Formula & Symmetry & Method & Density of states within about 0.2 eV of the Fermi level [states/eV per atom] \\
\hline
orthorhombic titanium oxybromide & Pmmn, orthorhombic & rev-vdW-DF2 & 0.551 \\